formula	space group	system	functional	remark	result
cubic TiFe3C	Pm-3m	point defect Nb_Ti, 1 in 8	PET-OMat-S (machine-learned potential)	-	substitution energy E_sub 0.64 eV
AgMnSe2	P-3m1	(10-10) surface, 9.8 Å film	optB88-vdW	-	near-Fermi-level density of states (DOS, window half-width ≈ 0.2 eV) 0.349 states/eV per atom; spin polarization around the Fermi energy 99.90 %; largest local spin magnetic moment μ_spin 4.208 Bohr magnetons
trigonal Sc3In3Al2N8	P3m1	point defect Co_Al (site 2 of 2), 1 in 4	r2SCAN+rVV10	-	total spin magnetic moment of the cell 4 Bohr magnetons; largest local spin magnetic moment μ_spin 2.689 Bohr magnetons
tetragonal Ca4Au5In (110)	P4/mmm	10.1 Å film	r²SCAN	-	mean nearest-neighbour distance 2.983 Å; slab thickness d between the centres of the outermost atoms 7.956 Å; shortest interatomic distance 2.950 Å
ScTa2Ru	Immm	(010) surface, 4.5 Å film	PBEsol+DMFT	-	largest persistent d-electron local moment in the paramagnet 0.000 Bohr magnetons; largest unscreened (instantaneous) d-shell local moment 1.485 Bohr magnetons; m*/m_band 1.014
trigonal GeBiTe3	P-31m	ultrathin sheet, 3 layers	PET-MAD-S 1.6+D3(BJ) (machine-learned potential)	-	energy of cleavage 0.31 J/m^2
monoclinic Ca2Pd2Au3 (001)	C2/m	12.8 Å film	PBEsol	-	calculated bandgap energy 0.00 eV
trigonal Pt2NiCu9 (0001)	P-3m1	6.3 Å film	r²SCAN	-	surface energy γ 1.55 J/m^2
Ba4Sr8MgIn3	I4mm	-	PET-OMat-S (machine-learned potential)	-	transverse elastic wave velocity in the polycrystal 1.655 km s⁻¹; θD^el 150.7 K
rhombohedral Ag3TeSe3Br	R3m	point defect P_Se, 1 in 12	SCAN+rVV10	-	total spin magnetic moment of the cell 1 Bohr magnetons; largest local spin magnetic moment μ_spin 0.243 Bohr magnetons
orthorhombic SrNb2O6	Pbam	-	SevenNet-0 (machine-learned potential)	-	isotropic shear modulus μ (Hill approximation) 45.46 GPa; Young's modulus (Voigt–Reuss–Hill average) 117.8 GPa; highest phonon frequency at q = 0 for the cell used in the calculation 855.1 cm⁻¹; Poisson's ratio from the Hill-averaged bulk and shear moduli 0.295; longitudinal wave speed cL in a polycrystal 5.664 km s⁻¹; transverse elastic wave velocity in the polycrystal 3.055 km s⁻¹
tetragonal LaY2In3	P4/mmm	-	r²SCAN	-	cell volume per atom 27.9 Å³ per atom
tetragonal Y5PdTe4	I4/m	-	r²SCAN	-	near-Fermi-level density of states (DOS, window half-width ≈ 0.2 eV) 0.727 states/eV per atom
RbVN2	Fd-3m	neutral V vacancy, 32-atom cell	BEEF-vdW	doubtful	total spin magnetic moment of the cell 0.333 Bohr magnetons; largest local spin magnetic moment μ_spin 0.038 Bohr magnetons
Mg2Cd3Te5	Cm	-	HSE06	-	a 7.982 Å; lattice constant b 23.07 Å; c-axis length 4.618 Å
tetragonal HfCuAl2	P4/mmm	point defect Ti_Hf, 1 in 8	PET-OMat-S (machine-learned potential)	-	substitution energy E_sub -0.05 eV